When the vacancy–H complex (Vac_Si–H_i) in Si-I (charge +1) is calculated with r2SCAN meta-GGA (remark: such values missed their lab check; one k-point can split like atoms by about 0.3 eV; the frozen core may make Si's shifts 10 to 20% too large), the Si 2p initial-state CLS (binding-energy scale, perfect-crystal reference) of one atom at a distance of 2.0 Å from the defect centre is -0.09 eV, the Si 2p binding-energy shift from the defect-free crystal in the initial-state approximation (average of 3 atoms 2.6 Å from the defect center) is 0.70 eV, the Si 2p binding-energy shift from the defect-free crystal in the initial-state approximation (average of 3 atoms 3.5 Å from the defect center) is 0.11 eV, the Si 2p binding-energy shift from the defect-free crystal in the initial-state approximation (average of 6 atoms 3.8 Å from the defect center) is 0.36 eV and the Si 2p binding-energy shift from the defect-free crystal in the initial-state approximation (average of 2 atoms 4.3 Å from the defect center) is 0.21 eV.
When the Si–H complex (Si_C–H_i) in 4H-CSi in P6_3mc, hexagonal (4H polytype, charge +1, on the C site with 4 Si at 1.89 Å) is calculated with r2SCAN meta-GGA (remark: such values missed their lab check; the frozen core may make Si's shifts 10 to 20% too large), the Si 2p initial-state CLS (binding-energy scale, perfect-crystal reference) of one atom at a distance of 0.7 Å from the defect centre is -1.11 eV, the Si 2p binding-energy shift from the defect-free crystal in the initial-state approximation (average of 2 atoms 1.9 Å from the defect center) is 0.44 eV, the initial-state ΔE_B(Si 2p), defective minus perfect crystal, for a single atom 2.6 Å from the defect centre (lower signed value of 2 site types there) is 0.16 eV, the initial-state Si 2p core-level binding energy shift relative to the pristine crystal for an atom 2.6 Å from the defect center (higher value of 2 inequivalent site types at that distance) is 0.22 eV, the Si 2p initial-state CLS (binding-energy scale, perfect-crystal reference) of one atom at a distance of 2.9 Å from the defect centre is 0.57 eV and the Si 2p initial-state CLS (binding-energy scale, perfect-crystal reference) of one atom at a distance of 3.1 Å from the defect centre is 0.45 eV.